First-principles data

VCuCl$_2$F (space group P2/m) by DFT (r2SCAN) (remark: not the ground state) => net moment 0.60 μB/atom
SnCSi (space group Cm) by DFT-PBEsol => energy of formation 0.51 eV/atom
In$_2$GaAlSb$_4$ (space group Pmm2), under uniaxial strain of +3% in the [010] direction by PET-MAD-S 1.6 (machine-learned potential) => energy relative to the unstrained cell 5.512 meV/atom, uniaxial stress, positive in tension 1.873 GPa
Ba$_2$SnPbO$_6$ (space group P4/mmm) by DFT-PBEsol => bulk modulus 126 GPa
NbZrGe2O8 (space group I-4m2) by DFT-PBE => volume 12.0 Å³/atom
HgSbSe$_2$ (space group R$\bar{3}$m) by DFT-PBE => volume 26.6 Å³/atom
rutile TiO$_2$, [110]–[001] shear strain: +5.4% by GW (G₀W₀@LDA) => calculated smallest direct gap 3.207 eV; vs lab value: unstrained TiO2 (rutile, P42/mnm): smallest direct gap = 3.2 eV
LiAgC$_{12}$ (space group P6/mmm) by MACE-MPA-0 (machine-learned potential) (remark: doubtful: it relaxed to a cell whose proportions differ from the given one's by over 8%) => lowest optical phonon at the zone centre (negative if imaginary) -242.0 cm⁻¹
TaMo$_3$CN (space group Cm), biaxially strained by +2.25% in the (001) plane by SCAN => density of states within about 0.2 eV of the Fermi level 0.591 states/eV per atom
NaLiB2O4 (space group I-4), -1.2% uniaxial strain along [110] by HSE06@PBE => calculated smallest direct gap 8.597 eV
Ga2Sb2Se3Te3 (space group C2/m) by MACE-MPA-0 (machine-learned potential) => bulk modulus 16 GPa
Hf2ZrMoN4 (space group P4mm), at 2 GPa by DFT-PBEsol => calculated band gap 0.00 eV